* NdRhGe3 (112) surface (space group I4mm, No. 107): r2SCAN meta-GGA surface energy per unit area 1.0 J m-2
* Fe3Co4Al (space group P4/mmm, No. 123): r2SCAN meta-GGA mass per unit volume 7.83 g/cm^3, energy above the convex hull of competing phases -3 meV/atom, E_coh per atom 4.86 eV per atom, electronic density of states at the Fermi level N(E_F) 0.18 per eV per atom
* KNa2GaS3 (space group P21/c, No. 14): r2SCAN meta-GGA bulk elastic modulus 28 GPa
* Al2SbAs (space group I-42d, No. 122): r2SCAN meta-GGA atomic volume 26 A^3/atom
* Li2SnS3 (space group Cc, No. 9): r2SCAN meta-GGA magnetic moment per atom 0.0 μB/atom
* Li6Au3In (space group P21/m, No. 11): r2SCAN meta-GGA computed band gap E_g 0.0 eV
* 1:2 ordered perovskite Ba3CaNb2O9, gap: HSE06, wavelength: 589, thickness: 500: an independent-particle absorption spectrum (r2SCAN, shifted to HSE06's gap) computed energy of the absorption threshold above the fundamental gap 0.31 eV, index of refraction at 589 nm 2.12, Δn at 589 nm 0.030
* Si2(CN2)N2 (011) surface (space group Aea2, No. 41): r2SCAN+rVV10 (remark: may be polar) surface energy per unit area 1.9 J m-2
* Rb4NaNb5O15 (space group Pm, No. 6): r2SCANh atomic volume 14 A^3/atom
* Pd3Bi2 (space group Cmcm, No. 63): r2SCAN meta-GGA atomic volume 21 A^3/atom
* Ti4SnN3 (0001) surface (space group P63/mmc, No. 194): r2SCAN meta-GGA work function 4.8 eV
* Ba2ZnAs2 (120) surface (space group Ibam, No. 72): r2SCAN+rVV10 surface energy per unit area 0.6 J m-2
* Sb4TeSe2 (10-11) surface (space group R-3m, No. 166): r2SCAN+D4 surface energy per unit area 0.5 J m-2
* Y2Zr2Rh (space group I4/mmm), start: r²SCAN: G0W0 from r2SCAN G0W0 quasiparticle lifetime of electrons 2 eV above the Fermi level 3.2 fs, single-shot GW inelastic MFP of excited electrons at 2 eV 0.8 nm, G0W0 quasiparticle lifetime of holes 2 eV below the Fermi level 2.4 fs, hole IMFP at 2 eV (G0W0) 1.0 nm, single-shot GW inelastic MFP of excited electrons at 5 eV 0.4 nm
* zircon-type TmVO4: r2SCAN meta-GGA κ_lat along the a axis at 300 K from the phonon Boltzmann equation in r2SCAN 6.89 W/(m K), lattice thermal cond. κ_latt ∥ b (T = 300 K, r2SCAN, Boltzmann eq.) 6.89 W/(m K), κ_ph ∥ c (300 K, BTE, r2SCAN) 8.45 W/(m K), Λ at κ_cum/κ_L = 0.5 (r2SCAN phonon BTE, 300 K) 29.9 nm, directionally averaged lattice thermal conductivity κ_l at 300 K for a monoisotopic composition (Peierls–Boltzmann equation, r2SCAN) 7.42 W/(m K), four-phonon scattering fraction for heat-carrying modes at 300 K from the Boltzmann transport equation with r2SCAN 6.7 %
* CsLa2CuSe4 (space group Cmcm, No. 63): r2SCAN meta-GGA magnetic moment per atom 0.0 μB/atom